* Al2YInN4 [P3m1], neutral vacant Y site, under +3% of biaxial strain in the (0001) plane (on the ordered crystal's own axes), 32-atom cell: OFR2 largest single-site spin moment (m_max) 0.530 Bohr magnetons
* Ga3ZnY3Ge2 [P-62m]: r²SCAN cell volume per atom 20.0 Å³ per atom
* MnCaSrO4 [I4mm], neutral Ca on the Mn site, 28-atom cell: r²SCAN+rVV10 net μ_spin per cell 1 Bohr magnetons, largest single-site spin moment (m_max) 2.490 Bohr magnetons
* NbAgCs2Se4 [Fddd], Ti atom occupying a Nb lattice site, 1 in 4: GGA-PBEsol largest single-site spin moment (m_max) 0.088 Bohr magnetons
* Ga2GeO5 [Cmcm], (010) surface, 9.8 Å film: HISS (remark: doubtful: it includes the strain energy of another functional's geometry) surface energy 1.23 J/m²
* GaAgAu4 [P2/m]: PET-MAD-S 1.6 (machine-learned potential) cell volume per atom 17.3 Å³ per atom
* Ga5In3Se4S4 [P1], neutral O at an interstitial site, 32-atom cell, from the pure elements: r²SCAN+rVV10 (remark: doubtful: it includes the strain energy of another functional's geometry) formation energy E_f -1.80 eV
* Fe3As [Pm-3n], neutral Fe on the As site, 32-atom cell: r²SCAN mean outward NN displacement Δr around the defect -0.022 Å, largest displacement magnitude among host-lattice atoms 0.022 Å
* (001)-oriented AuYSi surface [Pnma], 15.4 Å film: mBEEF electronic density of states near the Fermi level (within about 0.2 eV) 0.508 states/eV per atom
* (010)-oriented BiSb3Te6 surface [P21/m], 8.5 Å film: GGA-PBEsol surface energy 0.28 J/m²
* CuAuPt2 [P63/mmc], Zn atom occupying a Cu lattice site, 25% Zn: r²SCAN electronic density of states near the Fermi level (within about 0.4 eV) 0.530 states/eV per atom
* ZrMg2O4 [C2/m]: HSE06 theoretical direct band gap 5.600 eV, direction-averaged hole mass m_h (harmonic mean) 0.981 m0
* (100)-oriented IrCs2Cl4Br2 surface [I4/mmm], 11.1 Å film: HSE06 (remark: doubtful: the cells may be in different spin or electronic states, so their differences needn't come from the stated change) electron affinity χ 6.12 eV
* Ta2CaBaO6 [P4/mmm], neutral vacant Ca site, 40-atom cell, from the pure elements: GAM (remark: doubtful: it includes the strain energy of another functional's geometry) formation energy E_f -0.65 eV
* Sc3Al5Ir4Co2Ni2 [Pm]: r²SCAN (remark: doubtful) ΔH_mix relative to Sc4Ir2CoNi (R-3m) and Al4Ir2CoNi (R-3m) -37.32 meV atom⁻¹
* 9R-barium ruthenium trioxide [R-3m]: LDA electronic density of states near the Fermi level (within about 0.4 eV) 0.600 states/eV per atom
* Ti7ZrN8 [Cmmm], neutral vacant N site (site 2 of 3), 32-atom cell, from the pure elements: GGA-PBEsol formation energy E_f 2.87 eV
* Zn6AuPt2 [C2/m]: GAM electronic density of states near the Fermi level (within about 0.4 eV) 0.271 states/eV per atom
* (100)-oriented Zn2AuLaGe surface [I4mm], 4.2 Å film: TM theoretical bandgap 0.00 eV
* Pt2TaSe5Te [Cm], Sb atom occupying a Te lattice site, 1 in 6: SG4 (remark: doubtful: it includes the strain energy of another functional's geometry) energy of substitution 0.25 eV
* PbAt2 [R-3m], atomically thin sheet, 1 layer: r²SCAN+rVV10 electron affinity χ 3.71 eV
* Zn4HgSe2S2Te [Pm]: r²SCAN cell volume per atom 23.5 Å³ per atom
* lead hafnium oxide (PbHfO3) [C2/m], (110) surface plane, 14.9 Å film: r²SCAN+rVV10 (remark: doubtful: it includes the strain energy of another functional's geometry) surface energy 0.82 J/m²
* Zn2HgO3 [Fdd2]: r²SCAN+D3(BJ)-ATM formation energy from the elements -1.15 eV/atom